First-principles data

Compound & Space group & System & Functional & Remark & ω$_{max}$(Γ) [cm^-1] \\
\hline
ZnCdSSe & #156 & at 4 GPa & Stillinger-Weber (force field) & without LO-TO splitting & 448 \\